Computed values

Sr₂BiTaO₆ (space group Pmm2, orthorhombic) by r2SCAN+rVV10 -> m_e* 2.61 mₑ
LiBiHf₂O₆ (space group I4̄2m, tetragonal) by GGA-PBE (remark: doubtful) -> reciprocal of the direction-averaged inverse hole effective mass 1.341 mₑ
Mg14SiPb (space group Amm2) by GGA-PBE -> calculated band gap 0.0 eV
Cd₂SSe (space group P3m1, trigonal), biaxial ε_∥ = -3%, (0001) plane by MACE-MPA-0 (machine-learned potential) -> total energy per atom referenced to zero strain 12.53 meV atom⁻¹, average in-plane stress (tensile positive) -2.431 GPa
Sc₂O₃ (scandium oxide) (space group Pbcn, orthorhombic) by r²SCAN -> calculated smallest valence-to-conduction band gap at the same k-point 4.180 eV; vs measured: Sc2O3 (Ia-3): band gap = 5.7 eV
InGe2SbS5, sheet, +2.4% biaxial strain in its plane by r²SCAN (remark: doubtful) -> reciprocal of the direction-averaged inverse hole effective mass 0.814 mₑ
NbCoAs (space group Pnma, orthorhombic) by GGA-PBE -> V/N 14 Å^3/atom
Ti₄CN₃ (space group Cmmm, orthorhombic), biaxial ε_∥ = +1%, (001) plane by GGA-PBEsol -> V/N 10 Å^3/atom
Ir2PtCuAl8 (space group C222), +1.2% uniaxial strain along [001] by RPBE (remark: doubtful: the average over energy may be far from the value at the Fermi level itself, and can even change the other way) -> density of electronic states g(E) within roughly 0.4 eV on either side of the Fermi level 0.425 states/eV per atom
K₄ZnAs₂ (space group R3̄m, rhombohedral) by HSE06@PBE -> calculated band gap 1.4 eV
BiRuO3 (space group R3c) by SevenNet-l3i5 (machine-learned potential) -> C44 54.86 GPa, Poisson's ratio (Hill) 0.369, longitudinal acoustic velocity (polycrystalline average) 4.537 km/s, polycrystalline shear wave velocity 2.066 km/s, θ_D from the mean sound velocity 296.3 K
GeSnO₄ (space group Cmmm, orthorhombic) by GGA-PBE -> reciprocal of the direction-averaged inverse hole effective mass 1.409 mₑ, G_VRH 102.1 GPa, VRH-averaged elastic modulus E 260.8 GPa, Poisson's ratio (Hill) 0.277, longitudinal acoustic velocity (polycrystalline average) 7.212 km/s
1T-SnSe2 (space group P-3m1), -0.75% uniaxial strain along [0001] by PBE+D3(BJ) -> minimum optical phonon frequency ω_min at the Γ point (imaginary modes negative) 125.0 cm^-1
FeB₃N₄ (space group P6̄m2, hexagonal), under 0.5 GPa by vdW-DF-cx -> density of electronic states g(E) within roughly 0.2 eV on either side of the Fermi level 0.161 states/eV per atom
FeAu₇ (space group I4/mmm, tetragonal), +2% axial strain in the [110] direction by EAM (force field) -> total energy per atom referenced to zero strain 1.269 meV atom⁻¹, uniaxial stress (+ tensile, − compressive) 1.277 GPa
CdHgSTe (space group Pmm2, orthorhombic), biaxial ε_∥ = +0.5%, (001) plane by PET-MAD-S 1.6 (machine-learned potential) -> V/N 30 Å^3/atom
In₄PSb₃ (space group P3m1, trigonal), biaxial ε_∥ = +1.6%, (0001) plane by GGA-PBEsol -> density of electronic states g(E) within roughly 0.2 eV on either side of the Fermi level 0.060 states/eV per atom, total energy per atom referenced to zero strain 4.807 meV atom⁻¹, average in-plane stress (tensile positive) 1.457 GPa
LaYNb₂O₈ (space group P2, monoclinic), biaxial ε_∥ = +1.5%, (100) plane by r²SCAN (remark: doubtful: the result may have an error that comes from the set-up or the analysis) -> distance from niobium to the furthest atom in its first coordination sphere 2.299 Å
NiAg₃ (space group P4/mmm, tetragonal), -1.5% axial strain in the [110] direction by LDA -> V/N 15 Å^3/atom
Si₃As₄ (space group I4̄3d, cubic) by LAK -> V/N 22 Å^3/atom
SnSi₇ (space group P4̄m2, tetragonal), same cell size and shape as GeSi₇ by r²SCAN -> G_VRH 61.62 GPa, VRH-averaged elastic modulus E 156.4 GPa, C11 204.6 GPa, C12 52.11 GPa, C13 82.49 GPa
MnPd₂ (space group Pnma, orthorhombic), biaxial ε_∥ = +2%, (001) plane by r²SCAN -> density of electronic states g(E) within roughly 0.4 eV on either side of the Fermi level 0.356 states/eV per atom, maximum spin magnetic moment on a single atom 4.105 Bohr magnetons; vs measured: unstrained MnPd2 (orthorhombic, Pnma): ordered moment = 4 μB (powder, for Mn, sample with 32 at% Mn, neutron diffraction)
LaSnPt₂ (space group P4/mmm, tetragonal) by PET-MAD-S 1.6 (machine-learned potential) -> minimum optical phonon frequency ω_min at the Γ point (imaginary modes negative) -56.14 cm^-1
InB₃N₃P (space group Pmm2, orthorhombic) by vdW-DF-cx (remark: doubtful: the gap is so narrow that the bands may be inverted) -> reciprocal of the direction-averaged inverse hole effective mass 0.630 mₑ